monoclinic Mg6CoNi2 in P2 (biaxially strained by +2% in the (001) plane, cell otherwise fixed) was studied in EAM (force field) (remark: doubtful: it relaxed to a cell whose proportions differ from the given one's by over 8%), where its strain energy Es equals 6.003 meV/atom and its mean in-plane stress (negative in compression) equals 2.365 GPa. Within r²SCAN, a free-standing 2D crystal of TaMoS4 (ε_biax = +4.5% in plane) is found to have a density of states within about 0.2 eV of the Fermi energy of 0.336 states/eV per atom. monoclinic Co2GeWO7 in Cm (fixed Co2SnWO7 cell) was studied in GGA-PBE, where its magnetic moment per atom equals 0.55 μB per atom. rhombohedral In4GaAs5 in R3m was studied in r2SCAN+rVV10, where its volume per atom equals 27.1 Å³/atom.